At the DD-PBE0 on HSE06 geometries level, W_Hf in o-HfO2 in Pca21, No. 29 (charge 0, spin 1, about C1 symmetry, nucleus: Hf with 7 O at 2.03 to 2.25 Å, 3.48 Å from the atom with the most spin) (remark: hardly checked against measurements for such a metal; the electron may be partly the host's own; the isotropic part lacks core polarization) shows a Hf-177 isotropic HFCC of 7.05 MHz and an axial part (A∥ − A_iso)/2 of the ¹⁷⁷Hf hyperfine tensor of 0.33 MHz.